Within DFT-PBEsol, amorphous Rh80Al20 (melt-quenched) (remark: one sample is partly crystalline; a learned potential made the glass) is found to have a separation of the closest pair of Al atoms of 2.73 angstrom, a shortest Al–Rh distance of 2.36 angstrom and a separation of the closest pair of Rh atoms of 2.45 angstrom.
Within RPBE-D3//r2SCAN+rVV10, ZrCp(NMe2)3 adsorbed on α-cristobalite SiO2(101) with 4.9 single silanols per nm² (coverage 0.61 per nm², intact) (remark: the same calculation in r2SCAN+rVV10 missed its lab check; at best metastable, as a reacted form is lower in r2SCAN+rVV10) is found to have an adsorbate binding energy Eb (more negative = stronger binding) of -1.03 eV.
An O atom (bonded to 2 In and 2 Zn; 2.88 Å from the defect) at an O vacancy holding two H (charge +2; as one H on metal and a hydroxyl; the missing O was bonded to 3 In and 1 Ga; nearest metals Ga at 1.8 Å, In at 2.3 Å, In at 2.5 Å, In at 2.5 Å and Ga at 3.6 Å) in amorphous 2:1:2 indium-gallium-zinc oxide was studied in LAK on r2SCAN geometries (remark: such values missed their lab check; a learned potential made the glass), where its ¹⁷O quadrupolar coupling constant C_Q equals -1.78 MHz.
Within PBEsol ΔSCF on r2SCAN+rVV10 geometries, a surface Rh atom (bonded to 9 Rh, and to C and Al of the adsorbate; 0.2 Å above the adsorbate-free surface's top heavy atom) beside intact adsorbed AlMeCl2 on bare (111)-oriented rhodium surface (θ = 1.01 nm⁻²) (remark: its lab check passed, but had no case like this) is found to have a Rh 3d5/2 binding energy (referenced to the Fermi level, calibrated to one measured line) of 307.12 eV and a Rh 3d5/2 core-level shift with respect to the substrate line of -0.10 eV.